Computed values

oxygen vacancy in amorphous gallium–zinc oxide (Ga:Zn atomic ratio 1:1), averaged over all O with 3 Ga and 1 Zn nearest neighbours
functional: DFT-r2SCAN
remark: a learned potential made the glass; not checked against measurements
E − ⟨E⟩ over O sites at q = +2: -0.17 eV

low-density a-InGaZnO4 (ρ = 4.75 g/cm³), O atom (neighbours Ga at 1.80 Å (which has 4 O), Zn at 1.90 Å (4 O), Zn at 2.01 Å (4 O); 1.72 Å from the defect) at an O vacancy (charge +2; the missing O was bonded to 1 In, 1 Ga and 1 Zn; nearest metals Zn at 1.7 Å, In at 2.3 Å, Ga at 2.3 Å, Ga at 3.3 Å and Zn at 3.5 Å)
functional: LAK ΔSCF on r2SCAN geometries
remark: not checked against measurements; a learned potential made the glass; without the cell's charged background, about 0.2 eV higher per unit of positive charge
O 1s core-level shift (CLS) from the mean O binding energy in the pristine film: 0.72 eV

silicon-I, vanadium interstitial, q = +1, S = 2, ~D2d
functional: r2SCAN on HSE06 geometries
remark: the ground state is unsure
sum of Si atomic spin populations: 1.46 electrons
sum of V atomic spin populations: 2.54 electrons

rutile TiO2 with 2 Ga for Ti and 1 O vacancy in 8 formula units, lowest arrangement found, (110) film clamped to the lattice of MoO2, space group P1, the ideal rutile cell's axes a ≤ b, single domain at 0 K and fixed strain
functional: DFT (LDA)
remark: the same calculation in r2SCAN+rVV10 missed its lab check; for one orientation of the dopants; the cell is polar, so this may be a frozen ferroelectric's response; undoped rutile TiO2 comes out much too soft
out-of-plane dielectric constant between fields of ±1 MV/cm: 35.2
out-of-plane polarization change ΔP⊥ under a field of 1 MV/cm applied in the stiffer sense: 2.97 μC cm⁻²
capacitive energy density at 1 MV/cm (E ⊥ film plane, stiffer bias direction): 1.46 J/cm³

polar orthorhombic (Pca21) ZrO2 with Mg on 3.12% of the cation sites and compensating vacancies on 1.56% of the O sites, (111) film at +2% biaxial strain, one quasi-random Zr31MgO63 cell, uniform polarization reversal with oxygen crossing the cation planes, through Pbcm
functional: r2SCAN+rVV10
transition-state volume per cation: 34.15 Å^3
calculated Eg (at the transition state): 3.88 eV

t-HfO2 (P42/nmc), lattice-matched to the polar phase's (111) plane under +1% biaxial strain, in its own preferred orientation by energy
functional: r2SCAN+rVV10
volume per cation: 33.22 Å^3
half the trace of the in-plane stress tensor (tensile positive): 2.0 GPa

AlCl3* on Al/Ni-terminated NiAl(110)
functional: detailed balance with unit sticking on rev-vdW-DF2
remark: this method missed its lab check on binding energies
log10 k_des(200 °C) in s⁻¹: -0.9
log10 k_des(300 °C) in s⁻¹: 2.0
log10 k_des(400 °C) in s⁻¹: 4.1

gaseous trichloro(propyl)silane (Si(nPr)Cl3), Si atom (bonded to C and 3 Cl), in the isolated-molecule limit
functional: RPBE ΔSCF on r2SCAN+rVV10 geometries
Si 2p3/2 core-electron binding energy (CEBE) relative to vacuum after calibration to a single measured line: 108.68 eV
XPS chemical shift of Si 2p3/2 vs. Si bonded to 4 H in SiH4(g): 1.58 eV